Q: What does r²SCAN with half a core hole give for the O atom (of those within 4 Å) whose 1s level changes most at an O vacancy (charge +2) in a-InGaZnO<sub>4</sub> obtained at a quenching rate of 270 K ps⁻¹ (remark: such values missed their lab check; a learned potential made the glass; some sites aren't minima in HSE06; some sites include a lasting rearrangement of the glass)?
A: The O K-edge XAS center-of-mass shift vs. the same atom with no defect (avg. of 34 sites) is -0.05 eV, the shift in the center of gravity of the O K-edge absorption spectrum relative to the same atom in the defect-free structure, lowest value among 34 sites is -0.86 eV, the shift in the centre of gravity of the O K-edge absorption with respect to the same atom in the absence of the defect, maximum across 34 sites is 0.67 eV, the 1σ dispersion of the change in X-ray absorption centroid position at the oxygen K edge over 34 sites is 0.33 eV, the 4-site average of the K-edge NEXAFS centroid shift for O bonded to 2 In and 1 Ga, with respect to the same atom in the defect-free cell is -0.22 eV and the 3-site average of the K-edge NEXAFS centroid shift for O bonded to 2 In and 2 Zn, with respect to the same atom in the defect-free cell is 0.09 eV.